r²SCAN run on monoclinic Ge3Si2Sn in Cm, No. 8, ordering with Cm symmetry, 44% of pairs unlike (remark: doubtful: it includes the strain energy of another functional's geometry) finished: formation energy = 0.08 eV/atom
PBEsol run on tetragonal barium lead zirconium oxide Ba2PbZr3O9 in P4/mmm, No. 123 finished: volume = 14.5 Å³/atom
HSE03 run on orthorhombic sodium iron oxide Na3FeO4 in Pmn21, No. 31, biaxial ε_∥ = +1.6%, (001) plane finished: theoretical band gap = 1.76 eV
GFN1-xTB (tight binding) run on alpha-N4Si3, biaxial ε_∥ = +1.5%, (0001) plane finished: electron effective mass = 0.80 m_e [experimental value: N4Si3 (amorphous): electron mass = 0.5 m_e (film, approximate value)]
B3LYP run on monoclinic yttrium aluminum nitride YAl2N3 in Cm, No. 8 finished: theoretical smallest direct gap = 4.226 eV
PBE0 run on tetragonal potassium aluminum hafnium oxide KAlHf2O6 in P4/mmm, No. 123 finished: theoretical band gap = 1.94 eV
r2SCAN+rVV10 run on NbW2MoTe8 in P-6m2 finished: theoretical band gap = 0.00 eV
LAK run on orthorhombic tungsten niobium silicide WNbSi2 in Pmc21, No. 26 finished: density of states within about 0.2 eV of the Fermi level = 0.558 states/eV per atom
PBEsol run on TaNb in Cmmm, +0.75% shear strain between [010] and [001] finished: density of states within about 0.2 eV of the Fermi level = 1.381 states/eV per atom, mean Fermi velocity = 5.444 10⁵ m/s, energy relative to the unstrained cell = 0.157 meV/atom, shear stress = 0.430 GPa
LAK run on Ti2W2VN5 in I4mm (remark: doubtful: it includes the strain energy of another functional's geometry) finished: formation energy = -0.83 eV/atom
PBEsol run on tetragonal manganese cobalt gallium germanide Mn3Co3GaGe in P4mm, No. 99, ε = +2% along [001], all other strain components zero (remark: doubtful) finished: energy relative to the unstrained cell = 2.523 meV/atom
PBEsol run on orthorhombic intermetallic NiCdGa4Bi4 in C222, No. 21, at p = 1.5 GPa finished: volume = 23.3 Å³/atom
PBE+U run on orthorhombic As2Co5GdP in Cmcm, No. 63 finished: largest spin moment on one atom = 6.920 μB
PBE run on monoclinic cobalt nickel silicide CoNi4Si10 in C2/m, No. 12 finished: formation energy = -0.39 eV/atom
PBE run on MgCl2 in P42/mnm (remark: without LO-TO splitting) finished: highest zone-center phonon = 308 cm-1
r²SCAN run on monoclinic cadmium mercury zinc sulfide CdHgZn2S4 in Cm, No. 8, under biaxial strain of -3.6% in the (010) plane, other dimensions fixed finished: hole mass (harmonic mean over directions) = 0.434 m_e, energy relative to the unstrained cell = 31.45 meV/atom, mean in-plane stress, positive in tension = -6.479 GPa
PET-MAD-S 1.6 (machine-learned potential) run on trigonal Al3In3N5P in P3m1, No. 156, biaxial ε_∥ = -0.75%, (0001) plane finished: volume = 14.2 Å³/atom
PBEsol run on cubic BaCeNaO6Sb in F-43m, No. 216, [111] axis strained uniaxially by -1.5% finished: energy relative to the unstrained cell = 1.150 meV/atom, uniaxial stress, positive in tension = -1.871 GPa
PBE run on ScAlN2 in P4/mmm finished: volume = 10.2 Å³/atom
PBE+D3(BJ) run on monoclinic ordered MoSe1.25Te0.75 in Pm, No. 6, under biaxial strain of -1.5% in the (001) plane, other dimensions fixed finished: theoretical smallest direct gap = 0.786 eV
GLLB-SC run on CaCl2-type Br2Ca, [010] axis strained uniaxially by +0.5% finished: electron effective mass = 0.36 m_e
r2SCAN+D3(BJ) run on monoclinic Ga3In3S2Se4 in Cm, No. 8, ε = -3% along [100], all other strain components zero finished: theoretical smallest direct gap = 1.009 eV
PBEsol run on orthorhombic GeHfNbSi in Pmmm, No. 47, at p = 10 GPa finished: density = 9.762 g/cm³, mean distance to the nearest neighbour = 2.613 Å, mean distance from the Hf site to its 12 nearest neighbours = 2.846 Å
SevenNet-0 (machine-learned potential) run on Hf2TiCN2 in P-3m1 finished: shear modulus (Hill average) = 128.4 GPa, Young's modulus (Hill average) = 338.0 GPa, elastic constant C11 = 465.8 GPa, elastic constant C12 = 219.9 GPa, elastic constant C13 = 237.1 GPa, elastic constant C33 = 438.5 GPa